Formula  Space group  Case  observed  Theory  Remark  Result
orthorhombic Na$_{2}$CuAs  Cmcm  -  -  PBEsol, on the structure from HSEsol  -  electronic permittivity in PBEsol 11.16
gray arsenic  -  -  As (amorphous): band gap = 1.18 eV (300 K)  r2SCAN+rVV10  -  theoretical band gap 0.00 eV
triclinic La$_{4}$MgTi$_{3}$O$_{12}$  P$\bar{1}$  -  -  r2SCAN  -  volume 12.3 Å³/atom
hexagonal BaYCd$_{4}$  P6/mmm  -  -  r2SCAN  -  volume 29.2 Å³/atom
tetragonal SmMnSbO  P4/nmm  -  -  Boltzmann equation in r2SCAN  without scattering by spins  ratio of the best direction's lattice thermal conductivity to the worst's at 300 K by the Boltzmann equation in r2SCAN 2.53; lattice thermal conductivity in its worst direction at 300 K by the Boltzmann equation in r2SCAN 2.90 W/(m K); mean lattice thermal conductivity in r2SCAN at 300 K 5.85 W/(m K)
CaPdAlSi2  I-4m2  -  -  r2SCAN  -  net magnetic moment 0.00 μB/atom
Fe5B2  Cmmm  -  -  r2SCAN+rVV10, with independent particles  -  film's extinction coefficient k at 365 nm 2.66; film's refractive index n at 365 nm 2.52
tetragonal ZnBeTe$_{2}$  I$\bar{4}$2d  temperature: 300  -  PBEsol  -  lattice thermal conductivity along c at 300 K by the Boltzmann equation in PBEsol 16.03 W/(m K)
monoclinic rubidium ozonide (RbO$_{3}$)  P2$_{1}$/c  -  -  r2SCAN  -  largest atomic moment 0.29 μB; magnetisation 0.00 T; lead of parallel spins over the best other order -1 meV per magnetic atom
SrLa2Ga6  P6/mmm  (0001) surface  -  r2SCAN  -  surface energy 1.04 J/m2
LaIrIn2  Pbcm  (112) surface  -  r2SCAN  -  surface energy 0.90 J/m2
hcp Cd  P63/mmc  spin-orbit: if heavy  electron–phonon coupling constant = 0.38 (hcp)  linear response in r2SCAN  -  electron-phonon coupling λ 1.00
orthorhombic rubidium ruthenate (Rb$_{2}$RuO$_{4}$)  Pnma  -  -  r2SCAN  -  volume 19.9 Å³/atom
monoclinic Dy$_{3}$Rh$_{7}$Si$_{4}$  C2/m  -  -  r2SCAN  -  density 9.76 g/cm³; energy above competing phases 31 meV/atom; states at Fermi level 0.36 per eV per atom
rhombohedral Sc$_{3}$AlO$_{6}$  R$\bar{3}$  -  -  an optimally tuned hybrid  -  theoretical band gap 7.28 eV
rhombohedral Ca$_{2}$Rh$_{3}$Ge  R$\bar{3}$m  -  -  r2SCAN  -  density 7.27 g/cm³; energy above competing phases -34 meV/atom; cohesive energy 4.74 eV/atom; states at Fermi level 0.49 per eV per atom
monoclinic Ti$_{5}$Mo$_{3}$  C2/m  -  -  r2SCAN  -  bulk modulus 148 GPa
monoclinic TaNbO$_{4}$  C2/m  -  -  r2SCAN  -  shear modulus 64 GPa; Young's modulus 172 GPa
rutile-type iron(II) fluoride  -  -  -  time-dependent r2SCAN  -  main peak of electron energy loss by TDDFT 23.8 eV
orthorhombic Y$_{5}$Si$_{2}$Bi$_{2}$  Cmce  -  -  r2SCAN+rVV10  -  net magnetic moment 0.00 μB/atom
zircon-type lutetium arsenate  -  -  -  a calculation of effective masses (r2SCAN on HSE06's structure, without spin-orbit coupling)  -  distance from the electrons' edge to the other spin's 0.00 eV; electrons' distance to the next band at their edge 2.22 eV; holes' least distance to the next band, among the states near their edge 0.00 eV; hole mass in the lightest direction 2.88 mₑ; hole mass in the heaviest direction 5.31 mₑ; distance from the holes' edge to the other spin's 0.00 eV
CdMoN2  P63/mmc  -  -  r2SCAN  -  free path beyond which half of the heat is carried at 300 K by the Boltzmann equation in r2SCAN 16.3 nm; share of the heat-carrying phonons' scattering that is by four-phonon collisions at 300 K by the Boltzmann equation in r2SCAN 8.4 %; share of the lattice thermal conductivity in r2SCAN at 300 K that is left in grains of 50 nm 69.3 %
enargite-type copper thiophosphate  -  -  -  HSE06+D3  -  net magnetic moment 0.00 μB/atom
cubic magnesium silicide  -  -  thermal conductivity = 7.9 W/(m K) (antifluorite, lattice part), thermal conductivity = 8 W/(m K)  HSE06  -  lattice thermal conductivity along a at 300 K by the Boltzmann equation in HSE06 11.65 W/(m K); lattice thermal conductivity along b at 300 K by the Boltzmann equation in HSE06 11.65 W/(m K); lattice thermal conductivity along c at 300 K by the Boltzmann equation in HSE06 11.65 W/(m K); free path beyond which half of the heat is carried at 300 K by the Boltzmann equation in HSE06 26.5 nm; mean lattice thermal conductivity with one isotope of each element at 300 K by the Boltzmann equation in HSE06 12.50 W/(m K); share of the heat-carrying phonons' scattering that is by four-phonon collisions at 300 K by the Boltzmann equation in HSE06 8.0 %